Calculated properties

formula	space group	theory	result
Pt1 Ra1	Pm-3m, #221	PBE	volume per atom 30.6 A^3/atom
Cu1 K1 Os1 P2	I-4m2, #119	r2SCAN	formation energy from the elements -0.36 eV/atom